DFT results

r2SCAN meta-GGA gives AcGaIrO6 (P312) a splitting between the top valence band and the next same-spin band of 0.06 eV.